Simulation summary

rev-vdW-DF2 gives SiH$_{3}$Cl(ads) → SiH$_{2}$Cl(ads) + H(ads) on Mo$_{3}$Si(110) (Si termination, I precoverage 5.9 nm⁻²) (lateral cell area: 1.35 nm²) (remark: not checked against measurements) a Δ$_{r}$E for separately adsorbed species of 0.55 eV. rev-vdW-DF2 gives the reaction CHCHCHC* → CHCHCC* + H* on Al/Cu-terminated η2-CuAl(001) (axes b < c < a) (remark: not checked against measurements) a Δ$_{r}$E for separately adsorbed species of 0.67 eV. optB88-vdW//rev-vdW-DF2 predicts that Ta(CH$_{3}$O)$_{3}$(NH$_{2}$)* dissociation into Ta(CH$_{3}$O)$_{2}$(NH$_{2}$)* + CH$_{3}$O* on the nitrogen-terminated (10-11) surface of ε-TaN (remark: this method puts whole depositions too far uphill) has a Δ$_{r}$E for separately adsorbed species of -0.19 eV. rev-vdW-DF2 predicts that the reaction Mo(CH2CHCHCH2)3* → Mo(CH2CHCHCH2)2(CH2CHCHCH)* + H* on Mo(110) (remark: this method puts whole depositions too far uphill) has a Δ$_{r}$E for separately adsorbed species of -1.09 eV. HSE06-D3(BJ)//r2SCAN+rVV10 gives the etch step *PH2 + *PH → *P + PH3(g) (PH3 forming from PH2 and a neighbouring PH; once the site has reacted with 3 HF) on bare GaP(110) (1.25 nm² cell) (remark: not checked against measurements; other bonds change too; the initial surface may have a lower form) a reaction energy (to the separated products, at the best site found) of 1.57 eV. RPBE//r2SCAN+rVV10 predicts that the reaction O-H* + SiCl4 → O-SiCl3* + HCl (first ligand exchange) on hydroxylated wurtzite ZnO(10-10) with 3.0 terminal OH, 3.0 bridging OH and 3.0 H$_{2}$O per nm² (lateral cell area of 1.34 nm²) (remark: not checked against measurements; a surface atom is also pulled from its site) has a reaction energy ΔE, separated reactants → separated products of 1.75 eV and a desorption energy E$_{des}$ (gaseous product) of 0.22 eV. r2SCAN+rVV10//rev-vdW-DF2 gives CH$_{3}$CCH(ads) → CH$_{3}$CC(ads) + H(ads) on Al/Cu-terminated θ-CuAl$_{2}$(101) (remark: not checked against measurements) a Δ$_{r}$E for separately adsorbed species of 0.60 eV. r2SCAN+rVV10//rev-vdW-DF2 gives the reaction cyclo[C(CHC)CCHCHCH]* → cyclo[CCCHCHCH]* + CHC* on Al-terminated Ni2Al3(10-11) (remark: not checked against measurements) a Δ$_{r}$E for separately adsorbed species of 0.02 eV. r2SCAN+rVV10 predicts that the etch step (*N)2(*NH)Si(OCH3) + HCl(g) → (*N)2(*NH)SiCl + CH3OH(g) (HCl replacing OCH3) on β-Si$_{3}$N$_{4}$(0001) slab capped with 6.0 NH$_{2}$/nm² and 6.0 NH/nm² (1.50 nm² slab model) (remark: not checked against measurements) has an overall reaction energy (isolated reactants to isolated products) of 0.09 eV, a reaction energy ΔE$_{r}$ (free reactants to adsorbed products, desorption excluded) of -0.31 eV and a desorption energy E$_{des}$ of the volatile product of 0.40 eV. RPBE//rev-vdW-DF2 predicts that the reaction SiN(CH2CH(CH3)(O))(CH3)2* → dmap* + Si* on Ni(111) (dmap: 1-dimethylamino-2-propoxide) (remark: not checked against measurements) has a Δ$_{r}$E for separately adsorbed species of -0.11 eV. rev-vdW-DF2 predicts that the reaction SiH$_{2}$Cl$_{2}$* → SiHCl$_{2}$* + H* on Si-terminated NbSi$_{2}$(10-12) precovered with 3.9 N(CH$_{3}$)$_{2}$ per nm² (lateral cell area: 1.53 nm²) (remark: not checked against measurements; an adsorbed state may be short-lived; it may split as it lands; the surface itself rearranges; the layer rearranges into a higher form than its reference, and a lower one may exist) has a Δ$_{r}$E for separately adsorbed species of -0.16 eV. PBE0-D3(BJ) on r2SCAN+rVV10 geometries gives the reaction Si-O + HCl → Si-Cl + H-O of one molecule with one Si-O bond in a-SiO_x with x = 1.75 (simulation cell: Si$_{40}$O$_{70}$) (one reaction site chosen for its low-lying saddle point, scissile bond 1.65 Å, target Si with a first shell of 3 O and 1 Si, leaving O shared by 2 Si at an angle of 146°) (remark: the same calculation in r2SCAN+rVV10 missed its lab check on reaction energies; the glass is a bond-switching model) a product-state energy with the free molecule plus empty glass as the zero of energy (negative = more stable) of -0.05 eV. PBE0-D3(BJ) on r2SCAN+rVV10 geometries gives the reaction Sn-O + H2O → Sn-OH + H-O of one molecule with one Sn-O bond in ZnSnO$_{3}$ (amorphous) (at one 2.02 Å bond chosen for a low-lying TS, where the attacked Sn has 5 O neighbors and the leaving O has 1 Zn and 2 Sn, at 117° and 141° to the bond) (remark: the same calculation in r2SCAN+rVV10 missed its lab check on reaction energies; a learned potential made the glass; other bonds change too; the search is unsure in glasses with a metal; the energy may include a settling of the glass) a product-state energy with the free molecule plus empty glass as the zero of energy (negative = more stable) of -0.04 eV. rev-vdW-DF2 predicts that the reaction Ru(cyclo[CH2CHCHCHCHCH])* → Ru* + cyclo[CH2CHCHCHCHCH]* on Ru/Si-terminated CsCl-type RuSi(110) precovered with 14.4 Si per nm² (lateral cell area: 0.97 nm²) (remark: this method puts whole depositions too far uphill) has a Δ$_{r}$E for separately adsorbed species of -0.04 eV. r2SCAN+rVV10//rev-vdW-DF2 predicts that the reaction Al(Me-amd)(C2H5)2* → Al(Me-amd)(C2H5)* + C2H5* on Al-terminated NiAl(100) (Me-amd: N,N'-dimethylacetamidinate) (remark: this method puts whole depositions too far uphill; a bond is so stretched that an adsorbate may be little more than its pieces) has a Δ$_{r}$E for separately adsorbed species of -0.52 eV. r2SCAN+rVV10//rev-vdW-DF2 gives Si2Cl6(ads) → SiCl2SiCl3(ads) + Cl(ads) on NiSi(010) (Ni/Si termination, b < a < c) (remark: not checked against measurements) a Δ$_{r}$E for separately adsorbed species of -1.72 eV. rev-vdW-DF2 gives SiH$_{2}$* → SiH* + H* on Si/Ti-terminated Ti$_{5}$Si$_{3}$(0001) (remark: not checked against measurements; the program warned about an electronic state) a Δ$_{r}$E for separately adsorbed species of -0.86 eV. RPBE//r2SCAN+rVV10 gives the etch step *Al + *NH + HF(g) + H2O(g) → *Al-F + *NH-H + H2O(g) (HF splitting its H-F bond over Al and NH, with H2O as the proton's relay) on AlN(10-10) with all top-layer Al and N atoms singly terminated by NH$_{2}$ and H, respectively (0.93 nm² slab model) (remark: not checked against measurements; other bonds change too) an overall reaction energy (isolated reactants to isolated products) of -0.20 eV. RPBE//rev-vdW-DF2 predicts that the reaction AlF* → Al* + F* on Al-terminated D023-ZrAl3(110) (remark: this method puts whole depositions too far uphill) has a Δ$_{r}$E for separately adsorbed species of -0.17 eV. optB88-vdW//rev-vdW-DF2 predicts that the reaction SiBr$_{3}$N(CH$_{3}$)$_{2}$* → SiBr$_{2}$N(CH$_{3}$)$_{2}$* + Br* on Si-terminated ZrSi$_{2}$(021) (axes c < a < b) (remark: not checked against measurements) has a Δ$_{r}$E for separately adsorbed species of -1.51 eV. optB88-vdW//rev-vdW-DF2 gives the reaction CH2CHCH* → CH2CHC* + H* on Pt(111) (remark: not checked against measurements) a Δ$_{r}$E for separately adsorbed species of -0.01 eV. RPBE//r2SCAN+rVV10 predicts that the etch step *TaCl2 + *Cl → TaCl3(g) (the Ta is an adatom, and takes Cl from the terrace) on Ta(110) with 4.9 Cl/nm² on the terrace (A = 1.23 nm² per surface cell) (remark: not checked against measurements) has a ΔE$_{r}$ for forming the separated products of 3.14 eV, a ΔE$_{rxn}$ with the product adsorbed in its lowest-energy form found of 0.53 eV and a desorption energy of the gas-phase product from its most stable adsorbed configuration found of 2.60 eV. optB88-vdW//rev-vdW-DF2 gives the decomposition of surface-bound H$_{2}$O to surface-bound OH and H on Ru(0001) with 6.9 coadsorbed Cl atoms per nm² (lateral cell area: 1.02 nm²) (remark: not checked against measurements) a Δ$_{r}$E for separately adsorbed species of 0.67 eV. rev-vdW-DF2 predicts that the transfer of one hydrogen atom from SiH$_{2}$I$_{2}$* to the surface, leaving SiHI$_{2}$*, on CoSi(100) (Co/Si-terminated, 3.4 preadsorbed CH$_{2}$CHCH$_{2}$/nm²) (lateral cell area: 1.17 nm²) (remark: not checked against measurements; the layer rearranges into a higher form than its reference, and a lower one may exist; it may split as it lands) has a Δ$_{r}$E for separately adsorbed species of -0.13 eV.